Simulation summary

* La3Si6N11 in P4bm: r²SCAN (remark: signs depend on the cell's orientation) second-harmonic coefficient (d31) 3.91 pm/V, second-harmonic coefficient (d33) -1.63 pm/V
* Ca4P6N12S in I-43m: r²SCAN (remark: signs depend on the cell's orientation) second-harmonic coefficient (d14) 1.43 pm/V
* BiSiF7 in P21: r²SCAN (remark: signs depend on the cell's orientation) second-harmonic coefficient (d22) -0.32 pm/V, second-harmonic coefficient (d16) 0.23 pm/V, second-harmonic coefficient (d14) 0.07 pm/V, second-harmonic coefficient (d23) 0.06 pm/V
* ordered ZnSe0.25S0.75 in P-43m: r²SCAN (remark: signs depend on the cell's orientation) second-harmonic coefficient (d14) -12.2 pm/V
* In3PS3 in Pmn21: r²SCAN (remark: signs depend on the cell's orientation) second-harmonic coefficient (d31) 29.2 pm/V, second-harmonic coefficient (d32) -25.7 pm/V, second-harmonic coefficient (d33) 7.68 pm/V
* ZnIn2Te2Se2 in P1: r²SCAN (remark: signs depend on the cell's orientation) second-harmonic coefficient (d32) -4.13 pm/V, second-harmonic coefficient (d22) 4.06 pm/V, second-harmonic coefficient (d13) -1.52 pm/V, second-harmonic coefficient (d31) 0.29 pm/V
* epsilon-InSe: r²SCAN (remark: signs depend on the cell's orientation) second-harmonic coefficient (d22) -38.9 pm/V
* BaAg2SiSe4 in I222: r²SCAN (remark: signs depend on the cell's orientation) second-harmonic coefficient (d14) 8.67 pm/V
* GaAlS3 in Cc: r²SCAN (remark: signs depend on the cell's orientation) second-harmonic coefficient (d11) -5.31 pm/V, second-harmonic coefficient (d31) -5.23 pm/V, second-harmonic coefficient (d32) -4.65 pm/V, second-harmonic coefficient (d33) 4.18 pm/V, second-harmonic coefficient (d12) 2.69 pm/V, second-harmonic coefficient (d13) 1.83 pm/V
* weberite-type Dy3TaO7 in C2221: r²SCAN (remark: signs depend on the cell's orientation) second-harmonic coefficient (d14) -0.18 pm/V
* TlSmP2Se6 in P21: r²SCAN (remark: signs depend on the cell's orientation) second-harmonic coefficient (d22) 38.0 pm/V, second-harmonic coefficient (d23) 8.56 pm/V, second-harmonic coefficient (d16) 4.01 pm/V, second-harmonic coefficient (d14) -2.12 pm/V
* TlNO2 in P3121: r²SCAN (remark: signs depend on the cell's orientation) second-harmonic coefficient (d11) 1.25 pm/V
* Ba4B11O20F in Cmc21: r²SCAN (remark: signs depend on the cell's orientation) second-harmonic coefficient (d32) -0.90 pm/V, second-harmonic coefficient (d33) 0.67 pm/V, second-harmonic coefficient (d31) 0.09 pm/V
* Ga5P3Te2S in Pmm2: r²SCAN (remark: signs depend on the cell's orientation) second-harmonic coefficient (d32) 71.1 pm/V, second-harmonic coefficient (d31) -55.5 pm/V, second-harmonic coefficient (d33) -9.11 pm/V
* HgZnS2 in Pna21: r²SCAN (remark: signs depend on the cell's orientation) second-harmonic coefficient (d33) -37.8 pm/V, second-harmonic coefficient (d32) 20.8 pm/V, second-harmonic coefficient (d31) 14.1 pm/V
* La2Ag2O2TeSe in P4mm: r²SCAN (remark: signs depend on the cell's orientation) second-harmonic coefficient (d31) 5.22 pm/V, second-harmonic coefficient (d33) -2.62 pm/V
* C2H4AgN5O5 in Cc: r²SCAN (remark: signs depend on the cell's orientation) second-harmonic coefficient (d11) -3.75 pm/V, second-harmonic coefficient (d13) -1.30 pm/V, second-harmonic coefficient (d31) -1.24 pm/V, second-harmonic coefficient (d33) 1.07 pm/V, second-harmonic coefficient (d12) -0.94 pm/V, second-harmonic coefficient (d32) 0.89 pm/V
* half-Heusler ScRhTe: r²SCAN (remark: signs depend on the cell's orientation) second-harmonic coefficient (d14) -438 pm/V
* PbAl2O4 in Ama2: r²SCAN (remark: signs depend on the cell's orientation) second-harmonic coefficient (d33) 3.35 pm/V, second-harmonic coefficient (d32) -0.90 pm/V, second-harmonic coefficient (d31) 0.29 pm/V
* TlIO3 in R3m: r²SCAN (remark: signs depend on the cell's orientation) second-harmonic coefficient (d33) -6.50 pm/V, second-harmonic coefficient (d31) -4.36 pm/V, second-harmonic coefficient (d22) 2.67 pm/V
* Ca2Bi10O17 in P1: r²SCAN (remark: signs depend on the cell's orientation) second-harmonic coefficient (d13) -0.59 pm/V, second-harmonic coefficient (d14) -0.53 pm/V, second-harmonic coefficient (d31) -0.41 pm/V, second-harmonic coefficient (d23) 0.33 pm/V
* W2MoTe6 in P-6m2: r²SCAN (remark: signs depend on the cell's orientation) second-harmonic coefficient (d22) -21.5 pm/V
* BSeF in R3m: r²SCAN (remark: signs depend on the cell's orientation) second-harmonic coefficient (d33) -2.58 pm/V, second-harmonic coefficient (d31) -2.40 pm/V, second-harmonic coefficient (d22) -0.03 pm/V
* Wadsley–Roth Nb9O21(PO4) in I-4: r²SCAN (remark: signs depend on the cell's orientation) second-harmonic coefficient (d31) -0.65 pm/V, second-harmonic coefficient (d14) 0.59 pm/V
* Ag2SiS3 in Cmc21: r²SCAN (remark: signs depend on the cell's orientation) second-harmonic coefficient (d32) -10.5 pm/V, second-harmonic coefficient (d31) -10.2 pm/V, second-harmonic coefficient (d33) 1.83 pm/V
* La3YSc4O12 in Pm: r²SCAN (remark: signs depend on the cell's orientation) second-harmonic coefficient (d11) 0.78 pm/V, second-harmonic coefficient (d12) -0.46 pm/V, second-harmonic coefficient (d33) -0.27 pm/V, second-harmonic coefficient (d31) 0.23 pm/V, second-harmonic coefficient (d32) -0.09 pm/V, second-harmonic coefficient (d13) -0.06 pm/V
* La3PtGa5O14 in P321: r²SCAN (remark: signs depend on the cell's orientation) second-harmonic coefficient (d11) -2.81 pm/V
* BaZnF4 in Cmc21: r²SCAN (remark: signs depend on the cell's orientation) second-harmonic coefficient (d32) -0.07 pm/V, second-harmonic coefficient (d31) -0.03 pm/V, second-harmonic coefficient (d33) -0.01 pm/V
* BaSrTeS in R3m: r²SCAN (remark: signs depend on the cell's orientation) second-harmonic coefficient (d33) 2.52 pm/V, second-harmonic coefficient (d22) 1.93 pm/V, second-harmonic coefficient (d31) -1.31 pm/V
* wurtzite BeS in P63mc: r²SCAN (remark: signs depend on the cell's orientation) second-harmonic coefficient (d33) 3.80 pm/V, second-harmonic coefficient (d31) -1.12 pm/V
* SrAu2F12 in P-4m2: r²SCAN (remark: signs depend on the cell's orientation) second-harmonic coefficient (d31) -0.46 pm/V
* half-Heusler TiNiSn in F-43m: r²SCAN (remark: signs depend on the cell's orientation) second-harmonic coefficient (d14) -23.5 pm/V